Simulation summary

PrIrIn5 (P4/mmm)
functional: r2SCAN meta-GGA
volume: 23.8 Å³/atom

SrLaOsO₆ (P-31c)
functional: r2SCAN meta-GGA
volume: 15.6 Å³/atom

La₂Ag₃Al₄Sn (P-4m2)
functional: r2SCAN meta-GGA
volume: 21.9 Å³/atom

Ta₄MoSe₁₀ (Cm)
functional: r2SCAN+rVV10
volume: 21.9 Å³/atom